Compound & Symmetry & Case & Method & Remark & Enthalpy of formation [eV per atom] & experiment \\
\hline
YAlO$_{3}$ & #140 & - & r2SCAN meta-GGA & - & -3.60 & YAlO3 (perovskite, Pnma): formation enthalpy -1813.4 kJ/mol (298 K) \\
TaNbSi & #156 & - & PET-OMAD-S (machine-learned potential) & - & -0.05 & - \\
TaW$_{3}$Si$_{8}$ & #71 & - & DFT (PBE) & - & -0.35 & - \\
ordered Ga$_{0.5}$Al$_{0.5}$N & #31 & - & DFT (PBE) & - & -0.90 & - \\
MgCd$_{2}$CuO$_{4}$ & #38 & - & DFT (PBE) & - & -1.20 & - \\
SrBaHfTiO$_{6}$ & #123 & - & DFT-LDA & doubtful: it includes the strain energy of another functional's geometry & -3.58 & - \\
FeCoPd & P3m1 & - & r2SCAN meta-GGA & doubtful: it includes the strain energy of another functional's geometry & 0.05 & - \\
HfSiC2 & R3m & - & r2SCAN meta-GGA & - & -0.17 & - \\
TaSnS$_{2}$ & #194 & - & DFT (PBE) & - & -0.85 & - \\
Pt3LiPd & P21/m & - & PET-OMat-S (machine-learned potential) & - & -0.32 & - \\
GaAlB$_{2}$As$_{4}$ & #25 & - & DFT-LDA & - & 0.43 & - \\
Ta3SbO10 & Pm & - & DFT (PBE) & - & -2.44 & - \\
NiSi & F-43m & - & DFT (PBEsol) & - & 0.25 & NiSi (Pnma): formation enthalpy -20.6 kcal/mol (298 K) \\
Ti$_{3}$Co$_{3}$Ge$_{2}$Si & #189 & - & PET-OMat-S (machine-learned potential) & - & -0.67 & - \\
CuPdNiGa & F-43m & - & DFT (PBEsol) & doubtful: it includes the strain energy of another functional's geometry & -0.34 & - \\
Y3Sc4N7 & R-3m & R-3m order with 43% unlike pairs & DFT (PBEsol) & - & -1.92 & - \\